DFT results

r²SCAN gives Ba7SrCu7CoO24 (R3m) an average volume of barium atoms by Bader partitioning of 19.8 Å^3, an average volume of strontium atoms by Bader partitioning of 15.2 Å^3, an average volume of copper atoms by Bader partitioning of 7.5 Å^3, an average volume of cobalt atoms by Bader partitioning of 6.6 Å^3 and an average volume of oxygen atoms by Bader partitioning of 11.4 Å^3.

r2SCAN+rVV10 gives Ba<sub>7</sub>BiSe<sub>5</sub> (Cmcm) an average volume of barium atoms by Bader partitioning of 31.1 Å^3, an average volume of bismuth atoms by Bader partitioning of 64.6 Å^3 and an average volume of selenium atoms by Bader partitioning of 43.6 Å^3.

r2SCAN+rVV10 predicts that P<sub>4</sub>N<sub>4</sub>F<sub>8</sub> (P2<sub>1</sub>/c) has an average volume of phosphorus atoms by Bader partitioning of 3.0 Å^3, an average volume of nitrogen atoms by Bader partitioning of 18.9 Å^3 and an average volume of fluorine atoms by Bader partitioning of 15.5 Å^3.

r²SCAN predicts that TiGeO<sub>4</sub> (P2<sub>1</sub>/c) has an average volume of titanium atoms by Bader partitioning of 6.8 Å^3, an average volume of germanium atoms by Bader partitioning of 6.1 Å^3 and an average volume of oxygen atoms by Bader partitioning of 11.6 Å^3.

r²SCAN predicts that Ba<sub>3</sub>Ag<sub>2</sub>Zn (P4/mmm) has an average volume of barium atoms by Bader partitioning of 30.7 Å^3, an average volume of silver atoms by Bader partitioning of 38.1 Å^3 and an average volume of zinc atoms by Bader partitioning of 36.4 Å^3.

r²SCAN predicts that YRhGa<sub>4</sub> (Pmma) has an average volume of yttrium atoms by Bader partitioning of 16.1 Å^3, an average volume of rhodium atoms by Bader partitioning of 19.5 Å^3 and an average volume of gallium atoms by Bader partitioning of 17.6 Å^3.

r²SCAN gives EuCl<sub>2</sub>F (C2/c) an average volume of europium atoms by Bader partitioning of 16.1 Å^3, an average volume of chlorine atoms by Bader partitioning of 27.9 Å^3 and an average volume of fluorine atoms by Bader partitioning of 15.3 Å^3.

r²SCAN predicts that Ac<sub>3</sub>TaO<sub>7</sub> (Cmcm) has an average volume of actinium atoms by Bader partitioning of 21.6 Å^3, an average volume of tantalum atoms by Bader partitioning of 9.2 Å^3 and an average volume of oxygen atoms by Bader partitioning of 15.0 Å^3.